## monoclinic CuSn2Sb3(001) surface (No. 9)
r2SCAN+rVV10 results
surface energy: 0.64 J/m²